First-principles data

AlN, Ge_Al-V_N associate, charge -3, spin 1/2, about Cs symmetry, nucleus: Al with 3 N at 1.91 to 1.92 Å and 1 Ge at 2.37 Å, 2.37 Å from the atom with the most spin by PBEsol on HSE06 geometries → quadrupole coupling eQVzz/h of ²⁷Al -4.17 MHz, net spin on the atom (in its Voronoi cell) 0.031 electrons
alpha-Al2O3 (R-3c, rhombohedral), Tc_Al defect, charge +3, spin 1/2, about C1 symmetry, nucleus: Al with 6 O at 1.79 to 2.11 Å, 2.91 Å from the atom with the most spin by DD-PBE0 on HSE06 geometries → quadrupole coupling eQVzz/h of ²⁷Al -4.19 MHz, net spin on the atom (in its Voronoi cell) 0.005 electrons